| Compound | Symmetry | System | Theory | Result |
|---|---|---|---|---|
| Lu-Ru-Pt compound Lu3Ru2Pt | P4/mmm, #123 | - | PBEsol | volume 18.2 Å³/atom |
| W3S2Se4 | P3m1 | +1.5% uniaxial strain along [11-20], other dimensions held | HLE16 | calculated minimum vertical band gap 0.420 eV |